{"compound": "TiZrSe4", "system": "2D sheet", "method": "HSE06", "lattice constant a [Å]": 3.673, "b [Å]": 6.368, "mean nearest-neighbour (NN) spacing [Å]": 2.585, "out-of-plane distance between the outermost atoms [Å]": 3.116, "average distance between Zr and its 6 nearest neighbours [Å]": 2.668}
{"compound": "orthorhombic VTiZr3N5", "space_group": "Imm2, #44", "system": "(0 1 0)-oriented surface, 8.9 Å film", "method": "PBEsol", "remark": "not the ground state; doubtful", "work function Φ [eV]": 2.6}
{"compound": "monoclinic FeRu5Sc6", "space_group": "C2/m, #12", "system": "Pd_Ru (site 1 of 3), 1 in 10", "method": "PBEsol", "mean density of states in a window of roughly ±0.4 eV centred on EF [states/eV per atom]": 0.879, "near-EF spin polarization [%]": -32.36, "total spin moment per cell [μB]": 3.489, "largest atomic spin magnetic moment [μB]": 1.722}
{"compound": "monoclinic Mo5W11", "space_group": "Pm, #6", "method": "BEEF-vdW", "mean density of states in a window of roughly ±0.4 eV centred on EF [states/eV per atom]": 0.538}
{"compound": "triclinic MoTa5C5", "space_group": "P1, #1", "method": "SOGGA", "remark": "doubtful: it includes the strain energy of another functional's geometry", "formation energy [eV per atom]": -0.6}
{"compound": "rhombohedral Zr3Y5N8", "space_group": "R-3m, #166", "system": "neutral V_Y (site 2 of 3), 32-atom cell", "method": "vdW-DF2", "mean density of states in a window of roughly ±0.4 eV centred on EF [states/eV per atom]": 0.138}
{"compound": "CaSnF6", "space_group": "Fm-3m", "system": "Si substituting for Sn, 1 in 4", "method": "MACE-MPA-0 (machine-learned potential)", "ΔE_sub [eV]": -3.0}
{"compound": "Ag2HgGeTeS3", "space_group": "P1", "method": "r2SCAN", "mh* (harmonic average over directions) [m_e]": 0.333, "ΔE_mix vs. I-4 Ag2HgGeTe4 and I-4 Ag2HgGeS4 [meV atom⁻¹]": 15.89}
{"compound": "triclinic CdAg2SiSeTe3", "space_group": "P1, #1", "method": "PET-OMAD-S (machine-learned potential)", "θD from elastic constants [K]": 169.6}
{"compound": "tetragonal EuHBr", "space_group": "P4/nmm, #129", "system": "Se_Br, 1 in 8", "method": "r2SCAN", "total spin moment per cell [μB]": 55, "largest atomic spin magnetic moment [μB]": 6.771}
{"compound": "rhombohedral Cd3MgTe3Se", "space_group": "R3m, #160", "method": "SCAN", "formation energy [eV per atom]": -0.7}
{"compound": "monoclinic PdSeO3", "space_group": "C2/m, #12", "system": "2D sheet, 2 layers", "method": "rVV10", "ionization energy [eV]": 5.1}
{"compound": "orthorhombic Cu4La3P4", "space_group": "Immm, #71", "system": "neutral C_i, 33-atom cell", "method": "LDA", "mean density of states in a window of roughly ±0.4 eV centred on EF [states/eV per atom]": 0.337}
{"compound": "tetragonal In2CdO4", "space_group": "I41/amd, #141", "system": "Pt_Cd, 1 in 4", "method": "PBEsol", "total spin moment per cell [μB]": 2.074, "largest atomic spin magnetic moment [μB]": 1.160}
{"compound": "tetragonal Ga2MoTi3", "space_group": "P4/mmm, #123", "system": "In_Ga, 1 in 8", "method": "r2SCAN", "ΔE_sub [eV]": 0.7}
{"compound": "tetragonal PtIrBa2Ge", "space_group": "P4/nmm, #129", "system": "neutral V_Ir, 30-atom cell", "method": "r2SCAN+SOC", "mean density of states in a window of roughly ±0.4 eV centred on EF [states/eV per atom]": 0.418}
{"compound": "rhombohedral InSb2Se", "space_group": "R3m, #160", "system": "2D sheet, 1 layer", "method": "LDA", "remark": "doubtful", "work function Φ [eV]": 5.5}
{"compound": "tetragonal PbSnPd4Sc4", "space_group": "P4/m, #83", "method": "SCAN+rVV10", "remark": "doubtful: it includes the strain energy of another functional's geometry", "ΔE_mix vs. P4/mbm Sc2Pd2Sn and P4/mbm Sc2Pd2Pb [meV atom⁻¹]": -0.133}
{"compound": "Ta5Mo2", "space_group": "I4/mmm", "system": "(100) surface, 4.8 Å film", "method": "HSE06", "computed band-gap energy [eV]": 0.0}
{"compound": "SnSe", "system": "film, in (110) orientation,, about 8 Å thick", "method": "AM05", "computed band-gap energy [eV]": 0.7}
{"compound": "monoclinic CuAgLa", "space_group": "C2/m, #12", "method": "PET-OMAD-S (machine-learned potential)", "remark": "without LO-TO splitting", "maximum zone-center phonon frequency (no LO-TO splitting) [1/cm]": 219}
{"compound": "orthorhombic MgSrH4", "space_group": "Cmc21, #36", "system": "(0 1 0)-oriented surface, 6.6 Å film", "method": "sX-LDA", "computed band-gap energy [eV]": 3.5}
{"compound": "monoclinic Bi2GaIn6", "space_group": "C2/m, #12", "system": "(1 0 0)-oriented surface, 9.2 Å film", "method": "r2SCAN+D4+SOC", "remark": "doubtful: it includes the strain energy of another functional's geometry", "surface energy per unit area [J/m2]": 0.4}
{"compound": "tetragonal Ru2MoTi3", "space_group": "P4/mmm, #123", "system": "Au_Ru, 1 in 8", "method": "HSE06", "mean density of states in a window of roughly ±0.4 eV centred on EF [states/eV per atom]": 0.510}